Calculated properties

We ran r2SCAN+SOC on orthorhombic WRb₂ClI₂Br₃ [Fmm2] (+0.5% uniaxial strain along [100]) and found that its density of states N(E) averaged over approximately EF ± 0.2 eV is 0.945 states/eV per atom.

We ran r2SCAN meta-GGA on scrutinyite (PbO₂) (-0.8% uniaxial strain along [100]) and found that its ΔE vs. the undeformed cell is 0.245 meV/atom and its uniaxial stress σ (positive in tension) is -0.681 GPa.

When tetragonal CTe₂ [P4₂/mnm] is calculated with HSE06 hybrid DFT, the average electron effective mass is 0.57 mₑ.

When Sr4Ti3O10 [I4/mmm] (at 9 GPa) is calculated with DFT (PBEsol), the hole effective mass (harmonic mean over directions) is 1.414 mₑ.

We ran LAK on monoclinic ordered Ga₀.₅Al₀.₅As [Cm] and found that its average electron effective mass is 0.20 mₑ.

When tetragonal AuRu₂Co [P4/mmm] is calculated with r2SCAN-L (remark: doubtful), the mean atomic volume is 14.1 Å3/atom.

When In5P2As2Sb [R3m] is calculated with PET-OMAD-S (machine-learned potential) (remark: without LO-TO splitting), the highest optical phonon frequency at Γ is 309 1/cm.

We ran DFT (PBEsol) on monoclinic ordered Ba₀.₅Sr₀.₅SbO₃ [Cm] (on the lattice of BaSrBi2O6) and found that its energy at which optical absorption first reaches 10 per micrometre is 1.765 eV, its optical reflectance for 589 nm light is 32.89 %, its RI at 589 nm is 2.546, its k (589 nm) is 1.613, its RI at 193 nm is 1.977 and its k (193 nm) is 1.084.

We ran DFT (PBEsol) on hexagonal NiYGe [P6₃/mmc] and found that its density of states N(E) averaged over approximately EF ± 0.2 eV is 0.826 states/eV per atom.

When Ta3W2Mo3 [Pmmm] (+2% biaxial strain in the (001) plane) is calculated with revTPSS, the density of states N(E) averaged over approximately EF ± 0.2 eV is 0.534 states/eV per atom.

We ran mBJ on tetragonal ZrAl₂CaO₆ [P4/mmm] (on the lattice of SrAl2ZrO6) and found that its average electron effective mass is 0.83 mₑ.

When tetragonal ordered Cd₀.₂₅Zn₀.₅Hg₀.₂₅S [I4̄] (on the lattice of CdZn2HgSe4) is calculated with HSE06 hybrid DFT, the calculated min. direct gap is 1.648 eV and the hole effective mass (harmonic mean over directions) is 0.336 mₑ.

We ran HSE06 hybrid DFT on triclinic AuAl₃O₆ [P1̄] (at 4 GPa) and found that its calculated electronic band gap is 3.52 eV.

We ran HSE06 hybrid DFT on cubic BaKP [F4̄3m] and found that its calculated electronic band gap is 1.79 eV.

We ran DFT (PBEsol) on orthorhombic ordered Sr₂InZn₃Sn₁.₅Ge₂.₅ [Fmm2] (+0.75% biaxial strain in the (001) plane) and found that its mean atomic volume is 22.8 Å3/atom.

We ran HSE06 hybrid DFT on Mg3PdGa2Al3 [P-62m] and found that its minimum optical phonon frequency ω_min at the Γ point (imaginary modes negative) is 114.9 1/cm.

We ran r2SCAN meta-GGA on cubic Cu₇W [Fm3̄m] (remark: doubtful: a missing or small moment may come from starting with too little spin, or none) and found that its density of states N(E) averaged over approximately EF ± 0.2 eV is 0.960 states/eV per atom.

When cubic PoSe₃ [Im3̄m] (+2.25% biaxial strain in the (001) plane) is calculated with r2SCAN meta-GGA, the direction-averaged in-plane stress σip (positive for tension) is 2.956 GPa.

When orthorhombic Ta₂Sr₂O₇ [Cmc2₁] (+3% biaxial strain in the (001) plane) is calculated with SevenNet-l3i5 (machine-learned potential) (remark: doubtful), the ΔE vs. the undeformed cell is 21.08 meV/atom and the direction-averaged in-plane stress σip (positive for tension) is 7.555 GPa.

We ran DFT-LDA on trigonal Ge₂Ga₂S₅ [P3̄m1] and found that its density of states N(E) averaged over approximately EF ± 0.2 eV is 0.132 states/eV per atom.

We ran RS-DDH+SOC on triclinic GaAl₅N₅As [P1] and found that its calculated electronic band gap is 2.09 eV.

We ran vdW-DF3-opt2 on LaHf [Pm-3m] (remark: doubtful) and found that its density of states N(E) averaged over approximately EF ± 0.2 eV is 1.346 states/eV per atom and its mean magnitude of the group velocity on the Fermi surface is 3.040 10⁵ m/s.

We ran MACE-MPA-0 (machine-learned potential) on monoclinic Ni₈RhTa₂ [C2/m] and found that its compression modulus is 218 GPa.

When tetragonal NiTiY₂Si₂ [P4̄m2] is calculated with revTPSS, the density of states N(E) averaged over approximately EF ± 0.2 eV is 0.939 states/eV per atom, the spin polarisation near the Fermi level is -19.16 % and the highest spin magnetic moment among all atomic sites is 0.214 μ_B.